Calculated properties

| crystal | symmetry | system | theory | remark | result |
|---|---|---|---|---|---|
| HfS2(P-3m1):N_S 2.08%, 6.2×10²⁰ cm⁻³ | - | layered bulk crystal, periodic neutral dopants, pristine r2SCAN+rVV10 cell, no SOC | TASK on r2SCAN+rVV10 geometries | not checked against measurements | hole–dopant scattering potential (rms matrix element × cell volume) for states 0.58 Å⁻¹ apart and 0.04 eV from the band edge 26 eV Å³ |
| (110)-oriented MgF2 surface | - | ligand transfer F* + GeCl4 → Cl* + GeFCl3, which hands Cl to a top Mg atom (originally bonded to 5 F), simulation cell with a 1.58 nm² cross-section parallel to the surface | rev-vdW-DF2//r2SCAN+rVV10 | r2SCAN+rVV10 missed its lab check on barriers; the ligand ends on another atom; the products lie above the transition state; the saddle covers only part of the step | effective barrier including desorption, defined as the largest rise from any state to a later state 1.13 eV |
| pre-reaction complex of the gas-phase protolysis Ir(OH)3F3 + H2O → Ir(OH)4F2 + HF | - | spin multiplicity 4 | ωB97M-V//ωB97X-D3(BJ) | not checked against measurements; strong spin-orbit coupling is left out | enthalpy relative to the separated reactants at 298 K -45.3 kJ/mol |
| O vacancy with added F near the interface of SiO2 on the (001) surface of Si (model 2) | - | z = 0.8 Å into Si, with z = 0 at interface 1 | DFT-r2SCAN | one site in one model; not checked against measurements | binding energy relative to an isolated F atom with the Fermi level at the Si valence band maximum (positive = bound) 4.49 eV; F binding energy with respect to the isolated atom, Fermi energy at the centre of the Si band gap (positive if binding is favourable) 4.11 eV; fluorine binding energy referenced to the free atom for a Fermi level at the silicon conduction band edge (positive when bound) 4.33 eV |
| Q³ α-cristobalite SiO2(101) surface (4.9 SiOH nm⁻²) | - | band of the torsion of OH bonded to Mo (one mode per cell) at the reacting site before the step O-MoCl3(OH)* + H2O → O-MoCl2(OH)2* + HCl (earlier: MoCl5 binds at O-H and loses Cl as HCl, then H2O replaces the grafted group's Cl with OH, releasing HCl), cell covering 1.6 square nanometres | DFT-PBEsol | not checked against measurements; less sure, as it couples to atoms that were held | out-of-plane IR intensity per cell 20 km/mol |
| tantalum (Ta) | Im-3m, no. 229 | vanadium substitutional next to the vacancy, ground-state configuration along the migration path | RPBE | - | local magnetic moment on the solute atom 0.0 μB; change in total magnetic moment due to the defect 0.0 μB |
| amorphous multicomponent oxide with In, Ga and Zn cations in a mole ratio of 1:1:2 | - | O atom (of a hydroxyl; neighbours In at 2.18 Å (which has 6 O), In at 2.19 Å (6 O); H at 0.970 Å; 0.97 Å from the defect) at interstitial H (charge +1; as a hydroxyl; nearest metals In at 2.7 Å, In at 2.8 Å, Zn at 2.9 Å, Zn at 2.9 Å and Ga at 3.1 Å) | r2SCAN with a full core hole | such values missed their lab check; a learned potential made the glass | O K-edge onset energy relative to that of the same atom in the defect-free cell 1.89 eV; shift of the intensity-weighted mean energy of the O K-edge absorption vs. the same atom with the defect absent 0.88 eV |
| wurtzite GaN | P63mc | Mn on Ga's site next to interstitial Li, charge +1, spin 2, about C1 symmetry, nucleus: Mn with 4 N at 1.91 to 2.13 Å and 1 Li at 2.35 Å, part of the defect and with the most spin | PBEsol on HSE06 geometries | - | spin density integrated over the atom's Voronoi cell 3.526 electrons |